Computed values

Task: estimate the GGA-PBEsol result for a (0 1 0)-oriented surface of ordered Hf₀.₆Ti₀.₄C (space group Immm) (9.0 Å film).
Answer: surface energy 1.88 J/m2

Task: estimate the r²SCAN result for a (0 1 0)-oriented surface of ordered Mg₀.₂₅Cd₀.₇₅Te (space group Cm) (11.5 Å film).
Answer: surface energy 0.26 J/m2

Task: estimate the HSE result for CuGdOSe (space group P4/nmm).
Answer: calculated widest gap near the Fermi level 2.323 eV, calculated gap between filled and empty levels 2.323 eV and largest spin moment on one atom 6.932 μB

Task: estimate the HSE result for a neutral gallium vacancy defect (VGa) (site 2 of 3) in Al₂Ga₃N₂P₃ (space group Cm) (30-atom cell, from the pure elements) (remark: doubtful: it includes the strain energy of another functional's geometry).
Answer: formation energy 5.24 eV

Task: estimate the GGA-PBEsol result for a (001) film of Nb8Pd (about 14 Å thick ({110} on the underlying cubic axes), with Zr for the outermost Nb).
Answer: mean distance to the nearest neighbour 2.786 Å, height between the outermost atoms 11.60 Å and distance from a replaced site to the nearest atom of the rest of the film 2.819 Å

Task: estimate the HSE result for a (110)-oriented slab of Au₂La₈Pt (about 10 Å thick (on the ordered crystal's own axes)).
Answer: density of states within about 0.2 eV of the Fermi level 0.972 states/eV per atom

Q: What does r²SCAN give for a (10-10)-oriented surface of CuIn₃La₃Rh₂ (space group P-62m) (6.5 Å film)?
A: The calculated band gap is 0.00 eV.

Q: What does r²SCAN give for In substituting for Ga in Ir2ZnGa (space group Fm-3m) (1 in 8)?
A: The density of states within about 0.4 eV of the Fermi level is 0.282 states/eV per atom.

Task: estimate the r²SCAN result for AlGaN₂Ti₄ (space group P-6m2).
Answer: lattice constant a 2.988 Å and lattice constant c 13.43 Å

Q: What does TASK give for a tantalum atom occupying a zirconium lattice site (TaZr) in Bi₂FeHf₃Zr₃ (space group P-62m) (11.1% Ta)?
A: The density of states within about 0.4 eV of the Fermi level is 0.640 states/eV per atom.

Task: estimate the GGA-PBEsol result for a (1 0 0)-oriented surface of Co₂Hf₂In (space group P4/mbm) (7.1 Å film).
Answer: density of states within about 0.2 eV of the Fermi level 0.798 states/eV per atom

Q: What does HISS give for Ag₃InZn₃ (space group P6₃/m)?
A: The density of states within about 0.4 eV of the Fermi level is 0.208 states/eV per atom.

Q: What does PBEsol+U+D3(BJ) give for the (100) surface of Na2UO4 (space group Pbam) (11.4 Å film)?
A: The surface energy is 0.88 J/m2.

Task: estimate the r²SCAN+D4 result for a neutral Ag-on-Cu antisite in AgCu4Zn8 (space group C2/m) (26-atom cell, from the pure elements).
Answer: formation energy 0.68 eV

Task: estimate the HSE06+D3 result for an isolated sheet of CaI₆Sr₂ (space group C2/m) (1 layer).
Answer: electron affinity 2.32 eV

Task: estimate the HISS result for a (1 1 0)-oriented surface of CoFeNi₃ (space group I4mm) (6.9 Å film) (remark: doubtful: the cells may be in different spin or electronic states, so their differences needn't come from the stated change).
Answer: density of states within about 0.2 eV of the Fermi level 0.199 states/eV per atom, spin polarisation near the Fermi level -1.58 % and largest spin moment on one atom 3.401 μB

Task: estimate the GGA-PBEsol result for the (100) surface of U2Ir2Sn (space group P4/mbm) (11.4 Å film).
Answer: work function 3.29 eV

Q: What does GGA-PBEsol give for the (001) surface of HfCoGe (space group Pnma) (10.7 Å film)?
A: The work function is 3.82 eV.

Q: What does r²SCAN give for an antimony atom occupying a sulfur lattice site (SbS) in ordered PtS₀.₅Se₀.₅ (space group P-4m2) (1 in 8)?
A: The lattice constant a is 3.600 Å, the lattice constant c is 6.350 Å, the mean distance from the doped site to its 4 nearest neighbours is 2.514 Å and the change in volume per atom is 2.287 %.

Q: What does r²SCAN give for a tin atom occupying a selenium lattice site (SnSe) in stannite CdCu₂GeSe₄ (space group I-42m) (1 in 16)?
A: The lattice constant a is 5.779 Å, the lattice constant c is 11.22 Å, the mean distance from the doped site to its 4 nearest neighbours is 2.649 Å and the change in volume per atom is 1.456 %.

Q: What does HISS give for InAl2C (space group P63/mmc)?
A: The calculated band gap is 0.00 eV.

Task: estimate the HSE result for AuLaO (space group R-3m).
Answer: calculated band gap 0.97 eV

Task: estimate the HSE result for a (1 1 0)-oriented surface of Pb₄SeSnTe₄ (space group I4mm) (6.4 Å film).
Answer: mean distance to the nearest neighbour 2.946 Å, distance between the film's outermost nuclei 3.266 Å and shortest distance between two atoms 2.783 Å

Task: estimate the optPBE-vdW result for a (1 0 0)-oriented surface of As₂CaCo₂ (space group P4/nmm) (6.1 Å film) (remark: doubtful: it includes the strain energy of another functional's geometry).
Answer: surface energy 0.99 J/m2

Task: estimate the PBEsol+DMFT result for Co₂₆Pb (space group Fm-3m).
Answer: largest lasting moment of a d shell in the paramagnet 0.922 μB and largest instantaneous moment of a d shell 1.675 μB

Q: What does r²SCAN give for an indium atom occupying a palladium lattice site (InPd) in Pd₂Ti (space group I4/mmm) (1 in 18)?
A: The substitution energy is -0.19 eV.

Task: estimate the GGA-PBEsol result for LaO₃Yb perovskite.
Answer: formation energy -3.23 eV/atom

Task: estimate the r²SCAN+D3(BJ) result for TaWReS6 (space group Cm).
Answer: formation energy -1.05 eV/atom

Task: estimate the GGA-PBEsol result for an antimony atom occupying a niobium lattice site (SbNb) (next to 2 C and 4 N) in C₂N₂Nb₃Ti (space group I4/mmm) (1 in 12).
Answer: density of states within about 0.4 eV of the Fermi level 0.383 states/eV per atom

Task: estimate the r²SCAN+rVV10 result for a bismuth atom occupying a titanium lattice site (BiTi) in Ca₄N₄Ti (space group P-1) (1 in 4).
Answer: calculated widest gap near the Fermi level 0.656 eV and calculated gap between filled and empty levels 0.656 eV

Task: estimate the r²SCAN+SOC result for a copper atom occupying a zinc lattice site (CuZn) in In₂TiZn (space group P4/mmm) (1 in 8) (remark: doubtful: it includes the strain energy of another functional's geometry).
Answer: substitution energy -0.08 eV

Q: What does r²SCAN+SOC give for a (1 0 0)-oriented surface of AuPd₅ (space group Cmmm) (7.8 Å film)?
A: The work function is 5.18 eV.